First-principles data

Calculations on Ba on Sn's site in Zn2SnO4 (space group P4122) with DD-RSH-CAM yield a minimum Ba–O interatomic distance in charge state +4 of 2.52 angstrom, a Ba off-site displacement, q = +4 of 1.68 angstrom, a minimum Ba–O interatomic distance in charge state +3 of 2.49 angstrom, a Ba off-site displacement, q = +3 of 1.09 angstrom, a minimum Ba–O interatomic distance in charge state +2 of 2.50 angstrom and a Ba off-site displacement, q = +2 of 1.64 angstrom.
With rev-vdW-DF2, we obtain for an interstitial P atom beneath the Pd(111) surface (P in its lowest-energy position at depths up to 2.15 Å, 1.7 atoms nm⁻²) a P height above the topmost atoms of the clean surface of -0.70 angstrom, a d_min(P–Pd) of 2.17 angstrom and an AIM atomic charge q_P of 0.66 e.
With r²SCAN+rVV10, we obtain for one H2 molecule in amorphous Zr2Al2O7 (at one cell's bottleneck, in a ring of 2 Al, 3 Zr and 5 O atoms, centred 1.23 Å from the nearest atom of the undisturbed glass, closest contact H to O 1.71 Å, at the transition state) (remark: a learned potential made the glass; bonds of the glass change; for the intact gas, which may also react with the glass; one of the path's saddles is unconfirmed, so the barrier may be too low; a lower path may be missing) a Bader charge q_mol of the molecule of -0.05 e, an intramolecular bond distance of 0.755 angstrom, a maximum atomic displacement of the glass of 1.11 angstrom, a glass strain energy of 1.13 eV and a residual strain energy E_strain after removing the gas of 0.06 eV.
Calculations on mode I cleavage on (111) in Ni3Si (trinickel silicide) (space group Pm-3m) (L12, cleavage-plane spacing 2.00 Å, symmetric Ni/Si mixed termination) with r2SCAN (remark: not checked against measurements; r2SCAN probably overstates the clean faces' magnetism) yield a relaxed W_sep (1×1 cell, total for the two surfaces) of 4.29 J/m^2, an unrelaxed cleavage energy (total for both faces) of 4.31 J/m^2, a maximum traction under rigid separation of 33.2 GPa, a separation δ at maximum traction of 0.45 angstrom and a rigid W_sep per broken bond of 0.47 eV.
Calculations on a free-standing (011) film of 8 cation layers cut from polar orthorhombic (Pca21) Hf0.5Zr0.5O2 (polar axis c, Hf and Zr in alternate planes, at -1.5% biaxial strain, bare) with r²SCAN+rVV10 (remark: not checked against measurements; it may have no barrier to the lower form; only metastable) yield a mean cation–anion bond length in cation layer 1 (numbered from the positively polarized face) of 2.067 angstrom, a mean cation–anion bond length in cation layer 2 (numbered from the positively polarized face) of 2.132 angstrom, a mean cation–anion bond length in cation layer 3 (numbered from the positively polarized face) of 2.116 angstrom, a mean cation–anion bond length in cation layer 4 (numbered from the positively polarized face) of 2.108 angstrom, a mean cation–anion bond length in cation layer 5 (numbered from the positively polarized face) of 2.109 angstrom and a mean cation–anion bond length in cation layer 6 (numbered from the positively polarized face) of 2.122 angstrom.
Calculations on the reaction Ni(iPr-dad)2(g) + 3/4 [AlH(CH3)2]2(g) → NiAl(s) + 1/2 Al(CH3)3(g) + 4 CH3CH(CH3)NCH2(g) + 1/2 CH3CCH(g) (iPr-dad: 1,4-diisopropyl-1,4-diazabutadiene) with ωB97M(2) with measured sublimation enthalpies and rev-vdW-DF2's formation energy of the solid (remark: the same calculation in ωB97M-V missed its lab check) yield a Δ_rH(298 K) of 1.21 eV.
Calculations on an F atom (bonded to Cl; F-Cl 1.65 Å) of intact adsorbed ClF3 on a-HfO2 (6.7 F/nm²) (surface concentration Γ = 0.84 nm⁻²) with r²SCAN ΔSCF on r²SCAN+rVV10 geometries (remark: not checked against measurements; one small patch, and a learned potential made the glass; the surface is metastable, as it has a lower form; partly dissociated, with a bond stretched by over 18%; at best metastable, as a reacted form is lower) yield an initial-state part of the F 1s shift (relative to F bonded to Cl in gaseous ClF3, 1.71 Å from its heavy neighbour) of 0.97 eV.
Calculations on the reaction Si-O + HF → Si-F + H-O of one molecule with one Si-O bond in non-crystalline CaMgSi2O6 (for cleavage of an individual 1.6 Å Si–O bond chosen for a low-lying transition state, target Si bearing 4 O, departing O shared by 1 Si and 2 Ca at 94° and 134° to that bond) with rev-vdW-DF2 on r²SCAN+rVV10 geometries (remark: barely checked against measurements; a learned potential made the glass; other bonds change too; probably about 0.2 eV too low, to judge by coupled cluster on molecules; the search is unsure in glasses with a metal; includes the molecule's move from another atom, where it may react more easily; the attacked bond doesn't fully break) yield an activation energy E_a from the lowest-energy pre-reaction state at the bond of 0.60 eV.
Calculations on the band of the C-C stretch of CH3 bonded to C (mixed with the rock of CH3 bonded to C; one mode per cell) at the reacting site after the step Ge-H* + Hf(NEtMe)4 → Ge-NEtMe* + HfH(NEtMe)3 on H-terminated Ge(100)-(2×1) (one H per dimer atom) (simulation cell of 1.3 nm²) with PBEsol (remark: not checked against measurements; the product may have lower forms; rough, from few k-points) yield a per-cell infrared absorption intensity summed over x and y in the surface plane of 1.3 km/mol.
With RPBE//rev-vdW-DF2, we obtain for HCHO(ads) → HCO(ads) + H(ads) on Me-amd-precovered (2.5 nm⁻²) Ir(111) (1.61 nm² cell, Me-amd: N,N'-dimethylacetamidinate) (remark: any barrier to entering the layer is left out) an apparent activation energy relative to the gas-phase reactant of -0.16 eV.
Calculations on the Mg-N pair (Mg(Al)–N(O)) in rhombohedral lanthanum aluminum oxide (charge +2, C1 symmetry, further mode above the host's phonon bands: the 3rd highest of 3, largest on an O with 2 Al and 3 La as neighbours) with r2SCAN yield a harmonic wavenumber of 809 cm-1.
With r2SCAN, we obtain for an O atom (bonded to 1 In, 1 Ga and 2 Zn; 2.55 Å from the defect) at an O vacancy holding one H (charge -1; as H on metal; the missing O was bonded to 3 In and 1 Zn; nearest metals In at 1.9 Å, Zn at 2.2 Å, In at 2.3 Å, In at 2.5 Å and Ga at 3.2 Å) in amorphous In-Ga-Zn oxide (In:Ga:Zn = 4:1:1) (remark: such values missed their lab check; a learned potential made the glass; it may ionize in a larger cell; metals trap two of the electrons, and in HSE06 such forms are almost never as stable as charge +1; the sign means little, as η is near 1) a ¹⁷O quadrupolar coupling constant C_Q of 2.49 MHz and an EFG tensor asymmetry of 0.97.
With PBEsol ΔSCF on r²SCAN+rVV10 geometries, we obtain for a surface Ga atom (bonded to 3 N, and to 2 F of the adsorbate; 1.8 Å below the adsorbate-free surface's top heavy atom) beside reacted MoF6 (turned into F6MoO (with O from the slab, on Ga)) on GaN(0001) with 75% OH and 25% H2O on the top-layer Ga sites (surface concentration Γ = 0.95 nm⁻²) (remark: its lab check passed, but had no case like this; the slab has an unscreened polarization field; the surface is metastable, as it has a lower form; the slab's own field lowers the top's lines by roughly 0.2 eV against the substrate's; its calibration, in a metal, may not carry over; other products may be lower) a Ga 2p3/2 core ionization energy (relative to the vacuum level of the surface with no adsorbate, calibrated using one experimental peak) of 1122.43 eV.
With LAK ΔSCF on r²SCAN geometries, we obtain for an N atom (bonded to 1 C at 1.42 Å and 4 Ti at 2.16 to 2.22 Å; bonded to the added C; in the electrode's outer plane) at C on O's site (1.0 Å outside the electrode's outer plane) in a stack of monoclinic HfO2(010) sandwiched between TiN(001) electrodes with an excess of 7.5 O atoms/nm² (remark: atoms' shifts narrowly missed their lab check; one small model of the interface; includes a wider rearrangement of the stack; atoms move off their sites) a N 1s core-level shift (CLS) referenced to the same atom in the defect-free cell of 1.59 eV.
Calculations on a surface Mo atom (bonded to 10 Mo, and to 2 O and C of the adsorbate; 0.2 Å above the adsorbate-free surface's top heavy atom) beside the adsorbed product of the step CCTBA → CO* + C11H10Co2O5* (CCTBA dissociates at its Co-C bond) on bare (110)-oriented molybdenum surface (surface concentration Γ = 0.89 nm⁻²) with r²SCAN on r²SCAN+rVV10 geometries (remark: the product may have lower forms) yield an initial-state Bader charge of Mo (no core hole) of 0.51 e and a Q_Bader of Mo (final state, incl. core-hole charge) of 0.08 e.
Calculations on Zr/Ru(10-10) (single adatom) with PBEsol yield a shortest distance to an Ru atom at the most stable adsorption site of 2.34 angstrom, a height above the topmost atom of the clean surface at the most stable adsorption site of 1.53 angstrom, a Bader charge at the preferred adsorption site of 1.18 e and an adatom spin moment magnitude (Hirshfeld) at the preferred adsorption site of 0.00 μ_B.